Relaxed structures from a DFT study of Al on Si's site near the interface of SiO2 on the polar faces of Al0.25Ga0.75N

They can include metastable forms and reference structures, such as a clean host or a free molecule. Learned potentials proposed many of the starting structures, and made any amorphous part.

A periodic cell (Al41Ga118H12N150O146Si65, charge +2, net moment 1 μB), relaxed in HSE06:
532
Lattice="11.0371 11.4701 0 -11.9201 11.4701 0 0.8757 -0.6175 24.9292" pbc="T T T"
N 2.299 8.853 0.442
N 1.84 20.287 0.446
N -3.02 7.19 0.54
N -3.446 18.654 0.485
N -6.877 11.046 0.604
N -2.096 4.161 0.675
N 3.281 5.721 0.712
N 0.143 6.46 0.68
N -6.089 7.911 0.71
N 5.403 7.939 0.691
N 4.6 11.075 0.653
N -2.537 15.624 0.689
N -5.697 16.363 0.749
N 2.834 17.161 0.742
N -0.296 17.901 0.71
N 1.019 3.392 0.846
N -0.731 9.567 0.833
N 7.749 10.339 0.819
N 5.785 16.339 0.752
N -1.188 21.027 0.839
N -1.118 1.132 0.927
N -3.72 10.308 0.85
N -10.061 11.867 0.882
N 1.409 11.871 0.866
N -1.581 12.598 0.935
N -4.72 13.369 0.874
N 6.77 13.367 0.879
N 0.575 14.848 0.862
N -7.806 14.164 0.965
N 3.677 14.153 0.992
Ga -1.201 7.716 1.241
Ga -7.41 9.288 1.231
Ga -1.641 19.175 1.231
Ga -0.337 4.705 1.32
Ga -3.467 5.398 1.272
Ga 1.905 7.032 1.257
Ga -4.302 8.514 1.345
Ga 7.209 8.515 1.301
Ga 4.071 9.281 1.254
Al 1.039 10.05 1.298
Ga -8.195 12.313 1.316
Ga -0.787 16.16 1.347
Ga -3.909 16.879 1.251
Ga 1.461 18.488 1.275
Al 0.591 21.521 1.288
Ga -2.471 2.396 1.404
Ga 2.771 3.975 1.425
Al 5.004 6.17 1.378
Al -2.016 10.847 1.437
Al 9.468 10.854 1.424
Ga -5.152 11.552 1.358
Ga 6.354 11.565 1.413
Ga 3.261 12.323 1.37
Ga -2.938 13.865 1.414
Al 4.558 17.623 1.394
Al 0.581 1.652 1.461
Al 0.114 13.119 1.469
Ga -6.031 14.64 1.506
Ga 5.455 14.63 1.533
Ga 2.319 15.432 1.461
N -3.461 5.447 3.247
N 1.958 7.018 3.242
N -1.219 7.722 3.211
N 7.147 8.49 3.245
N -7.39 9.223 3.227
N 4.093 9.23 3.232
N 1.088 9.983 3.205
N -3.9 16.923 3.235
N -1.658 19.189 3.207
N 0.646 21.448 3.201
N 0.614 1.648 3.321
N -0.323 4.698 3.267
N 4.993 6.223 3.274
N -4.343 8.485 3.275
N -2.053 10.791 3.306
N 9.427 10.795 3.296
N -5.164 11.56 3.303
N 6.319 11.563 3.331
N -8.208 12.326 3.287
N 3.263 12.324 3.313
N 0.167 13.111 3.326
N 8.52 13.88 3.343
N -0.766 16.159 3.288
N 4.551 17.68 3.288
N 1.518 18.479 3.257
N 2.794 4.005 3.356
N -2.966 13.879 3.351
N -6.026 14.68 3.413
N 5.454 14.674 3.432
N 2.349 15.465 3.383
Ga 1.017 3.444 3.936
Ga -2.094 4.214 3.922
Al 3.249 5.753 3.903
Ga 0.153 6.482 3.867
Ga -2.983 7.222 3.893
Al -6.077 7.984 3.877
Al 5.416 7.987 3.865
Al 2.368 8.756 3.885
Ga -0.717 9.501 3.861
Ga -3.84 10.277 3.918
Ga 7.654 10.269 3.919
Ga -6.922 11.019 3.918
Ga 4.558 11.02 3.936
Ga -9.983 11.797 3.872
Ga 1.483 11.797 3.893
Ga -1.621 12.594 3.922
Ga 9.87 12.596 3.917
Ga -7.813 14.128 3.942
Ga -2.546 15.684 3.924
Al -5.613 16.448 3.917
Al 5.865 16.447 3.937
Al 2.805 17.22 3.922
Ga -0.29 17.951 3.874
Ga -3.419 18.692 3.885
Al 1.926 20.226 3.886
Ga -1.152 20.97 3.853
Ga -4.73 13.346 3.969
Ga 6.766 13.354 3.985
Ga 3.665 14.131 3.968
Ga 0.568 14.909 3.954
N 3.224 5.764 5.803
N 0.178 6.456 5.838
N -2.971 7.247 5.839
N -6.078 8.025 5.783
N 5.409 8.03 5.769
N 2.393 8.742 5.806
N -0.721 9.515 5.805
N -9.992 11.813 5.818
N 1.482 11.813 5.834
N 9.866 12.591 5.848
N -5.605 16.447 5.81
N 5.873 16.446 5.826
N 2.782 17.229 5.821
N -0.262 17.925 5.845
N -3.408 18.718 5.833
N 1.951 20.21 5.81
N -1.156 20.987 5.801
N 0.986 3.454 5.866
N -2.044 4.221 5.864
N -3.873 10.311 5.866
N 7.614 10.311 5.864
N -6.894 11.009 5.88
N 4.587 11.013 5.89
N -1.619 12.588 5.851
N -4.743 13.315 5.9
N 6.745 13.319 5.91
N -7.816 14.126 5.879
N 3.663 14.125 5.899
N 0.543 14.922 5.879
N -2.49 15.691 5.867
Ga 0.606 1.631 6.449
Ga 2.774 3.965 6.443
Al -0.304 4.702 6.446
Al 1.918 6.984 6.413
Ga -1.191 7.739 6.439
Al -7.347 9.256 6.449
Al 4.135 9.252 6.439
Ga 1.04 10.027 6.44
Ga -2.07 10.79 6.428
Ga 9.422 10.791 6.427
Ga -2.954 13.876 6.447
Al -0.749 16.174 6.45
Al 1.477 18.457 6.424
Ga -1.628 19.212 6.439
Ga 0.606 21.503 6.443
Ga -3.407 5.466 6.515
Ga 5.004 6.25 6.492
Ga -4.317 8.51 6.491
Ga 7.171 8.508 6.484
Al -5.169 11.562 6.476
Al 6.321 11.563 6.472
Ga -8.228 12.318 6.466
Ga 3.249 12.319 6.477
Ga 0.15 13.105 6.455
Ga 8.538 13.878 6.454
Ga -6.035 14.664 6.486
Ga 5.448 14.663 6.498
Ga 2.328 15.435 6.464
Ga -3.853 16.938 6.51
Ga 4.559 17.721 6.512
N -0.303 4.677 8.331
N 1.923 6.97 8.318
N 4.174 9.229 8.349
N -0.743 16.148 8.332
N 1.488 18.44 8.329
N 0.642 1.594 8.39
N 2.811 3.931 8.378
N -1.221 7.762 8.379
N 7.137 8.486 8.442
N -7.306 9.233 8.362
N 1.045 10.088 8.411
N -2.067 10.783 8.359
N 9.427 10.786 8.357
N -5.171 11.586 8.367
N 6.319 11.586 8.358
N -8.25 12.365 8.421
N 3.224 12.363 8.435
N 0.185 13.068 8.391
N -2.952 13.868 8.363
N 8.536 13.87 8.371
N -6.06 14.707 8.442
N 5.42 14.703 8.449
N 2.367 15.396 8.399
N -1.653 19.236 8.38
N 0.617 21.566 8.418
N -3.446 5.446 8.464
N 5.059 6.25 8.482
N -4.351 8.486 8.452
N -3.894 16.916 8.462
N 4.615 17.718 8.503
Ga 0.11 6.473 8.923
Ga 2.383 8.762 8.894
Al -7.806 14.156 8.933
Al 3.676 14.161 8.948
Ga -0.327 17.942 8.931
Ga 1.943 20.234 8.916
Ga 1.034 3.405 9.01
Ga -2.068 4.176 9.024
Ga 3.277 5.694 9.018
Ga -0.757 9.531 9.01
Ga -3.842 10.29 8.989
Ga 7.652 10.289 8.977
Ga -6.921 11.043 9.014
Ga 4.573 11.036 8.985
Al -9.971 11.859 8.996
Al 1.483 11.854 8.966
Ga -1.629 12.583 8.953
Ga 9.867 12.584 8.953
Ga -4.716 13.384 9.01
Ga 6.769 13.384 9.014
Ga 0.583 14.877 9.027
Ga -2.51 15.644 9.012
Ga 2.831 17.162 9.04
Ga -1.177 21.005 9.016
Ga -2.979 7.24 9.095
Al 5.432 8.007 9.129
Al -5.605 16.43 9.138
Al 5.883 16.427 9.14
Ga -3.41 18.706 9.09
Al -6.057 8.012 9.15
N 0.151 6.508 10.846
N -7.834 14.198 10.777
N 3.653 14.181 10.804
N -0.283 17.972 10.85
N -2.041 4.121 10.946
N 2.351 8.719 10.855
N -3.805 10.302 10.903
N 7.687 10.303 10.887
N 1.499 11.858 10.91
N -1.627 12.597 10.855
N 9.872 12.601 10.857
N -2.483 15.586 10.923
N 1.913 20.183 10.878
N 1.008 3.332 10.952
N 3.205 5.75 10.998
N -2.949 7.247 11.035
N -0.726 9.569 11.002
N -6.946 11.022 10.995
N 4.542 11.023 10.966
N -9.942 11.872 10.951
N -4.654 13.39 10.954
N 6.829 13.386 10.952
N 0.555 14.795 10.97
N 2.762 17.199 11.027
N -3.38 18.705 11.028
N -1.143 21.045 11.004
N -6.124 8.079 11.132
N 5.369 8.08 11.099
N -5.611 16.417 11.117
N 5.895 16.406 11.096
Al 1.871 6.972 11.164
Al 1.432 18.435 11.191
Ga 1.073 10.054 11.305
Ga 3.304 12.414 11.308
Ga -8.122 12.455 11.441
Ga 0.657 21.535 11.355
Al 0.558 1.574 11.519
Ga -0.264 4.686 11.495
Ga 9.422 10.849 11.499
Ga -2.076 10.851 11.514
Ga -5.139 11.598 11.52
Ga 6.351 11.597 11.504
Al 0.094 13.035 11.516
Al 8.587 13.841 11.537
Al -2.896 13.852 11.54
Ga -0.721 16.16 11.517
Ga 2.757 3.913 11.633
Ga 7.236 8.546 11.648
Al 3.996 9.326 11.641
Ga -6.086 14.555 11.562
Ga 5.409 14.562 11.595
Ga -3.304 5.426 11.69
Ga -1.166 7.74 11.718
Ga -4.258 8.552 11.676
Al -7.508 9.334 11.7
Ga 2.308 15.361 11.669
Ga -3.751 16.881 11.677
Ga -1.595 19.21 11.72
Ga 4.966 6.248 11.799
Ga 4.547 17.691 11.778
O -6.726 13.442 13
O -0.164 12.461 13.138
O 4.854 13.619 13.109
O 0.288 1.058 13.157
H 2.826 3.853 13.157
O -0.023 5.149 13.232
H -0.918 7.87 13.234
O -8.461 9.615 13.213
O 3.091 9.606 13.158
O -2.577 13.627 13.231
O 8.873 13.611 13.234
H 2.355 15.232 13.194
O -0.511 16.657 13.246
H -1.365 19.35 13.234
O 6.528 11.337 13.264
O -4.97 11.361 13.284
O -2.705 5.408 13.416
O -3.879 8.921 13.439
O 7.637 8.907 13.405
O -3.188 16.717 13.389
O 4.866 6.274 13.636
O 9.173 11.061 13.615
O 4.593 17.503 13.599
O -2.345 11.065 13.66
Si -1.576 12.581 13.918
Si 9.903 12.587 13.915
Si -3.916 10.417 14.012
Si 7.615 10.403 13.965
Si -1.305 5.239 14.177
Si -1.799 16.717 14.2
Si -6.626 13.709 14.609
Si 3.264 9.314 14.736
Si 4.937 13.795 14.705
Si -8.285 9.217 14.795
O -5.51 14.899 14.797
O 2.971 19.105 14.869
O -8.141 14.113 15.005
O 6.104 14.934 14.96
Si 3.833 17.755 14.988
O -1.275 3.945 15.144
Si 4.145 6.401 15.069
O 3.208 7.743 15.059
O 4.676 9.944 15.108
O -6.939 9.969 15.209
O 3.439 14.142 15.231
O -1.643 15.476 15.224
O -1.82 18.015 15.204
O 3.089 5.184 15.318
O -1.137 6.459 15.293
O 2.692 16.631 15.277
O -0.803 1.452 15.473
O 7.195 10.545 15.524
O -1.221 12.925 15.458
O 1.234 3.235 15.603
O -4.382 10.521 15.565
O -6.212 12.479 15.559
O 5.356 12.493 15.559
O 2.056 9.977 15.657
Si 2.795 3.655 15.769
O -9.528 9.514 15.809
O 0.826 14.651 15.759
Si -0.314 2.944 15.937
Si 5.66 10.951 15.876
Si 2.366 15.165 15.869
O -4.155 17.045 15.921
Si -5.918 10.945 15.961
Si -0.767 14.406 16.015
Si -4.776 15.532 16.104
O -3.39 5.466 16.171
O -6.173 6.424 16.282
Si 6.884 15.456 16.264
Si -2.97 18.129 16.316
O 5.139 6.543 16.374
Si -2.229 6.583 16.441
O 8.669 8.264 16.559
O -0.431 9.883 16.613
O -2.526 8.16 16.711
O -3.732 14.472 16.743
O -0.948 21.105 16.659
O 7.861 14.333 16.894
Si 1.14 9.854 16.951
Si 0.589 20.831 17.144
O -5.96 15.687 17.203
O 3.144 3.506 17.318
Si -1.792 9.424 17.434
Si 9.53 9.38 17.374
O 5.312 10.659 17.423
O 2.672 15.244 17.44
O 5.725 15.679 17.375
O -0.67 3.204 17.527
O 0.498 7.406 17.468
O -6.207 10.691 17.515
O -1.247 14.477 17.575
Si -5.721 5.74 17.688
Si 5.558 5.697 17.72
O 1.472 8.236 17.666
O 8.704 10.757 17.695
O -2.793 10.635 17.761
O -2.493 17.63 17.779
O 0.671 19.381 17.917
O -1.626 6.106 17.988
Si -2.804 14.4 18.078
Si -2.157 2.94 18.152
O -9.969 10.493 18.22
O 1.624 10.696 18.23
O -4.366 6.304 18.476
Si 3.077 4.419 18.635
O 4.227 5.582 18.635
O 6.867 6.184 18.603
O 1.618 5.091 18.685
Al 0.216 6.012 18.733
Si 2.817 16.152 18.743
O 4.069 17.193 18.698
O -1.181 8.97 18.868
Si 5.266 11.264 18.892
O -2.993 13.009 18.867
O -1.992 20.35 18.866
Si 8.276 11.592 19.029
O 4.196 12.487 19.003
O 8.951 13.056 18.99
O 1.484 17.021 18.96
Si -3.507 17.195 18.963
O -2.699 4.148 19.133
Si -2.957 5.742 19.056
Si -6.323 10.979 19.093
Si -3.276 11.451 19.108
O -3.295 15.584 19.086
O 6.708 11.871 19.222
O -7.217 12.321 19.285
Si 0.977 18.524 19.279
O -4.794 11.225 19.535
Si -10.152 11.054 19.736
O 3.467 3.367 19.784
O -6.927 9.655 19.842
Si 1.546 11.189 19.802
O 3.151 15.024 19.849
O 2.202 1.126 19.9
O 4.954 9.995 19.902
O 1.797 12.779 19.883
Si 3.288 13.436 19.977
O 2.194 19.268 20.033
Si -8.25 13.278 20.11
Si 10.042 9.791 20.204
O 11.273 10.824 20.171
O -0.105 6.421 20.345
Si -1.173 9.799 20.277
O 8.742 10.74 20.322
O -2.402 10.825 20.327
O -2.996 17.924 20.31
O -0.311 18.289 20.263
O -2.691 6.534 20.415
O 0.148 10.708 20.396
Si -8.15 9.072 20.74
O -9.25 10.25 20.803
O 2.664 10.556 20.781
Si -1.698 18.542 21.056
Si -1.324 7.006 21.182
O -1.226 8.61 21.346
Si 4.074 9.954 21.252
O -1.79 20.137 21.334
O 4.03 13.315 21.402
O -7.629 13.375 21.593
O -6.148 11.219 22.123
O 3.758 8.669 22.171
O 4.985 11.018 22.247
O -7.833 8.621 22.276
Si -6.69 12.627 22.642
O -1.815 17.912 22.579
O -1.414 6.408 22.693
Si 4.712 12.66 22.652
O 5.373 4.261 23.211
O 1.657 7.317 23.19
O -5.369 8.601 23.2
O 6.129 8.663 23.192
O -0.01 4.284 23.287
O 2.756 4.7 23.341
O 6.038 13.229 23.321
O 4.852 15.448 23.335
O -0.446 15.728 23.291
O 1.107 18.757 23.253
O -1.257 1.909 23.376
O -2.732 4.014 23.35
O 7.381 6.28 23.393
O -5.508 13.429 23.409
O -1.765 13.393 23.385
O -3.151 15.6 23.398
O 2.305 16.124 23.364
O 1.562 0.869 23.509
O -4.088 6.221 23.451
O -2.778 8.331 23.545
Si 2.797 8.375 23.511
O 7.727 10.895 23.497
O 1.038 12.303 23.496
O 4.284 17.955 23.512
O 4.64 6.654 23.551
O 8.726 8.334 23.551
O 2.166 9.899 23.576
Ga -5.495 10.344 23.55
O -1.18 10.34 23.625
O 10.309 10.365 23.609
O -3.754 10.892 23.586
Si 2.233 19.837 23.564
Ga 1.199 5.583 23.653
O -9.489 9.85 23.679
Ga 6.029 10.356 23.722
Ga -4.911 15.199 23.733
Ga 0.749 17.017 23.688
Si -2.973 18.215 23.672
Si -1.276 3.451 23.787
Si 4.199 5.094 23.841
Si -2.566 6.76 23.761
O -7.783 12.089 23.789
O 3.57 12.303 23.755
Si -1.73 14.936 23.803
Ga 6.576 15.114 23.757
Ga -0.181 0.591 23.879
Si -5.347 7.198 23.868
Si 6.134 7.241 23.851
Ga -0.705 12.06 23.89
Si 3.757 16.463 23.88
Si -2.65 9.848 24.015
Si 8.846 9.862 23.977
Si -9.207 11.396 24.056
Si 2.231 11.434 24.056
H 0.084 9.043 24.743
H -0.357 20.502 24.749
H 1.929 2.75 24.752
H -3.885 12.725 24.78
H 7.611 12.707 24.786
H 1.485 14.23 24.768
H -6.826 13.584 24.883
H 4.602 13.59 24.911
